DFT results

Q: What does GLLB-SC give for B3 AlAs (ε_biax = +1.5% in the (001) plane)?
A: The computed band gap is 2.38 eV.
When unstrained AlAs (zincblende, F-43m) is measured, the band gap is 2.15 eV (300 K, indirect, excitonic gap, photoluminescence).

Task: estimate the r2SCAN0 result for AlAsInSb (Ima2, #46) (Ima2 ordered phase) (remark: doubtful: it includes the strain energy of another functional's geometry).
Answer: energy relative to the Pm order -4.479 meV/atom

Q: What does PBE+D3(BJ) give for InGaSe2 (P63mc)?
A: The formation energy is -0.50 eV/atom.

Task: estimate the GGA-PBE result for FeP8W (P-31c, #163).
Answer: formation energy -0.30 eV/atom